We ran r2SCAN on tetragonal Ni₂RhZnN [#123] and found that its λ at the reflectance dip is 420 nm and its reflectance at the dip is 27 %. We ran r2SCAN+rVV10 on CaInP [P4/nmm] and found that its λ at the reflectance dip is 400 nm and its reflectance at the dip is 30 %. We ran r2SCAN on tetragonal VNi₂Cu [#123] and found that its λ at the reflectance dip is 570 nm and its reflectance at the dip is 58 %. We ran r2SCAN+U on cubic SrCaTiNbO₆ [#216] and found that its λ at the reflectance dip is 670 nm and its reflectance at the dip is 0.0 %. When rhombohedral Ba₂NiAu₆Ge [#166] is calculated with r2SCAN, the λ at the reflectance dip is 530 nm and the reflectance at the dip is 41 %. We ran r2SCAN on orthorhombic Zr₃S₄ [#65] and found that its λ at the reflectance dip is 440 nm and its reflectance at the dip is 12 %. When Y3PdAg2In3 [P-62m] is calculated with r2SCAN, the λ at the reflectance dip is 440 nm and the reflectance at the dip is 41 %. When cubic YPt₄Cu [#216] is calculated with r2SCAN, the λ at the reflectance dip is 670 nm and the reflectance at the dip is 53 %. When TaAu3Zn2 [P4/mmm] is calculated with r2SCAN, the λ at the reflectance dip is 440 nm and the reflectance at the dip is 46 %. When beta-molybdenum diboride is calculated with r2SCAN, the λ at the reflectance dip is 460 nm and the reflectance at the dip is 42 %. When hexagonal Ca₃Pd₂In₃Ge [#189] is calculated with r2SCAN, the λ at the reflectance dip is 610 nm and the reflectance at the dip is 53 %. We ran r2SCAN on Hf2TaIn [P4/mmm] and found that its λ at the reflectance dip is 510 nm and its reflectance at the dip is 44 %. When orthorhombic ordered YGe₀.₂₅Si₀.₇₅ [#25] is calculated with r2SCAN, the λ at the reflectance dip is 720 nm and the reflectance at the dip is 40 %. When cubic ordered Sr₀.₅Ca₀.₅Sn₂ [#216] is calculated with r2SCAN, the λ at the reflectance dip is 420 nm and the reflectance at the dip is 50 %. We ran r2SCAN on Zr4Ta3 [P6/mmm] and found that its λ at the reflectance dip is 510 nm and its reflectance at the dip is 56 %. We ran r2SCAN on Y3In [Immm] and found that its λ at the reflectance dip is 690 nm and its reflectance at the dip is 48 %. We ran r2SCAN on cubic Ni₂₁InB₂₀ [#221] and found that its λ at the reflectance dip is 520 nm and its reflectance at the dip is 40 %. When Mg3Ag7In2 [I4/mmm] is calculated with r2SCAN, the λ at the reflectance dip is 650 nm and the reflectance at the dip is 51 %. We ran r2SCAN on orthorhombic La₆Mg₅Sn [#65] and found that its λ at the reflectance dip is 480 nm and its reflectance at the dip is 52 %. We ran r2SCAN+rVV10 on monoclinic Y₆ZnTe₅ [#12] and found that its λ at the reflectance dip is 440 nm and its reflectance at the dip is 23 %. We ran r2SCAN on cubic HfMn [#221] and found that its λ at the reflectance dip is 540 nm and its reflectance at the dip is 31 %. When hexagonal Ni₃In₂Sn [#191] is calculated with r2SCAN, the λ at the reflectance dip is 420 nm and the reflectance at the dip is 37 %. When cubic Cs₂HgTeBr₆ [#225] is calculated with r2SCAN+rVV10, the λ at the reflectance dip is 520 nm and the reflectance at the dip is 5 %. We ran r2SCAN on rhombohedral Sc₄RhZn₂Ga [#166] and found that its λ at the reflectance dip is 480 nm and its reflectance at the dip is 40 %.